Calculated properties

PbZrO3 [Pbam] was studied in MACE-MPA-0 (machine-learned potential), where its formation energy equals -2.6 eV per atom.
Within r²SCAN+D4, the (11-20) surface of LiBeAs [P6_3mc] (9.6 Å film) (remark: doubtful: it includes the strain energy of another functional's geometry) is found to have a surface energy of 1.0 J/m².
A neutral Cd vacancy (site 2 of 8) in Cd2SSe [R3m] (48-atom cell) was studied in r²SCAN (remark: doubtful), where its net spin moment of the cell equals 0.230 μB and its largest spin moment on one atom equals 0.078 μB.
Within HISS, Zn2TiO4 [Fd-3m] is found to have a calculated widest gap near the Fermi level of 6.098 eV and a calculated gap between filled and empty levels of 6.098 eV. Experiment gives it an optical gap of 3.56 eV (cubic inverse spinel, direct Tauc plot, phase assigned within multiphase powder, diffuse reflectance Tauc plot).
Rb2LiLuCl6 [Fm-3m] was studied in DD-r²SCANH, where its calculated widest gap near the Fermi level equals 8.693 eV and its calculated gap between filled and empty levels equals 8.693 eV.
The (111) surface of La2NiGa6 [Fm-3m] (10.2 Å film) was studied in r²SCAN+rVV10, where its density of states within about 0.2 eV of the Fermi level equals 0.518 states/eV per atom.
NbB3 [C2/c] was studied in GGA-PBEsol, where its density of states within about 0.4 eV of the Fermi level equals 0.243 states/eV per atom, its shear modulus (Hill average) equals 199.5 GPa, its Young's modulus (Hill average) equals 486.5 GPa and its Poisson's ratio (Hill average) equals 0.219.
Within PET-MAD-S 1.6 (machine-learned potential), the point defect Se_Te in Sc2GeTe [R3m] (1 in 7) is found to have a substitution energy of -0.7 eV.
Sr4SnPbS6 [C2] was studied in SCAN+rVV10, where its onset of strong absorption (10 per μm) equals 2.607 eV, its reflectance at 589 nm equals 25.08 %, its refractive index at 589 nm equals 3.006, its extinction coefficient at 589 nm equals 0.000, its refractive index at 193 nm equals 1.603 and its extinction coefficient at 193 nm equals 1.371.
The point defect Ti_Mn in ZrMnIr [C2/m] (1 in 12) was studied in GGA-PBEsol, where its density of states within about 0.4 eV of the Fermi level equals 0.949 states/eV per atom, its spin polarisation near the Fermi level equals -2.90 % and its largest spin moment on one atom equals 2.190 μB.
La4Ge3 [I-43d] was studied in r²SCAN+SOC (remark: doubtful), where its density of states within about 0.4 eV of the Fermi level equals 0.380 states/eV per atom.
Within r²SCAN, the point defect Ca_Y in AlB2-type yttrium diboride (1 in 8) is found to have a substitution energy of 1.6 eV.
Within HSE, the (10-10) surface of Sc2HfB6 [P6/mmm] (18.8 Å film) is found to have a work function of 3.7 eV.
The (11-20) surface of LaNiCu2 [R3m] (6.2 Å film) was studied in r²SCAN, where its mean distance to the nearest neighbour equals 2.440 Å, its distance between the film's outermost nuclei equals 4.467 Å and its shortest distance between two atoms equals 2.352 Å.
A neutral Cu-on-Mg antisite in MgPtCu4 [F-43m] (24-atom cell) was studied in r²SCAN, where its mean outward shift of the defect site's first shell of neighbours equals -0.020 Å and its largest shift of a host atom equals 0.030 Å.
Within DFT-LDA, the point defect Zn_In in InGa5S6 [P3m1] (1 in 4) (remark: doubtful) is found to have a net spin moment of the cell of 0.332 μB and a largest spin moment on one atom of 0.044 μB.
Within DSH, the neutral point defect v_Cs (18-fold site) in ordered Cs1.5Li1.5As [R-3m] (32-atom cell) is found to have a net spin moment of the cell of 1 μB.
Within GGA-PBEsol, the point defect Cu_Pt (12-fold site) in CoPt2 [P-62m] (1 in 18) is found to have a lattice constant a of 7.262 Å, a lattice constant c of 2.684 Å, a mean distance from the doped site to its 12 nearest neighbours of 2.667 Å and a change in volume per atom of -0.956 %.
The point defect Ni_Cu in Cu2ZnSiS2Se2 [C2] (1 in 8) was studied in GGA-PBEsol, where its lattice constant a equals 11.90 Å, its lattice constant b equals 5.320 Å, its lattice constant c equals 5.337 Å, its mean distance from the doped site to its 4 nearest neighbours equals 2.262 Å and its change in volume per atom equals -0.511 %.
The (10-10) surface of Mg2Ag3In [P-3m1] (8.1 Å film) was studied in vdW-DF-cx (remark: doubtful), where its density of states within about 0.2 eV of the Fermi level equals 0.297 states/eV per atom.
Within SCAN+rVV10, the neutral point defect v_Al (site 2 of 2) in PdAl3 [Pnma] (32-atom cell) is found to have a density of states within about 0.4 eV of the Fermi level of 0.300 states/eV per atom.
Within HSE, the point defect Ag_Au in KAuC2 [P4/mmm] (1 in 8) is found to have a substitution energy of 0.7 eV.
Within r²SCAN, Ga substituting for Mg (site 2 of 2) in beta-MgMoO4 [C2/m] (12.5% Ga) is found to have a lattice constant a of 10.21 Å, a lattice constant b of 9.223 Å, a lattice constant c of 7.069 Å, a mean distance from the doped site to its 6 nearest neighbours of 1.994 Å and a change in volume per atom of -1.228 %.
Ni substituting for Al in theta-Al2Cu [I4/mcm] (3.12% Ni) was studied in r²SCAN, where its density of states within about 0.4 eV of the Fermi level equals 0.328 states/eV per atom.
Within r²SCAN+D3(BJ)-ATM, the point defect Zr_Hf in HfTiCu [P4/mmm] (1 in 8) is found to have a density of states within about 0.4 eV of the Fermi level of 0.648 states/eV per atom.
Within HSE, the (110) surface of Ta2Pd [Fmmm] (13.8 Å film) is found to have a calculated band gap of 0.0 eV.
Within HSE, the (311) surface of blue gold (AuIn2) (5.9 Å film) is found to have a work function of 4.2 eV.
Hf3Zr3MnSn2 [P-62m] was studied in HSE, where its formation energy equals -0.2 eV per atom.
The point defect Al_W in Ba3W2O9 [R-3c] (1 in 4) was studied in HSE, where its calculated widest gap near the Fermi level equals 2.405 eV, its calculated gap between filled and empty levels equals 2.401 eV, its net spin moment of the cell equals 3 μB and its largest spin moment on one atom equals 0.708 μB.
Within GGA-PBEsol, the (010) surface of ScZrZn2 [Cmcm] (4.7 Å film) is found to have a work function of 3.5 eV.
The point defect Cd_La (site 2 of 2) in α-La2W2O9 (1 in 4) was studied in GGA-PBEsol, where its substitution energy equals 9.0 eV.
Within r²SCAN+SOC, Pb substituting for Ge (site 2 of 3) in LaYRh2Ge4 [C2/m] (1 in 16) is found to have a density of states within about 0.4 eV of the Fermi level of 0.391 states/eV per atom.